Computed values

We ran r²SCAN on In4C (P-43m) and found that its magnetic moment is 0.00 μB/atom.
When Hf2VMn3 (P63/mmc) is calculated with r²SCAN, the magnetic moment is 0.61 μB/atom.
When Ta5N3 (P31m) is calculated with r²SCAN, the magnetic moment is 0.00 μB/atom.
We ran r²SCAN+rVV10 on MgBeTe2 (Pmc21) and found that its magnetic moment is 0.00 μB/atom.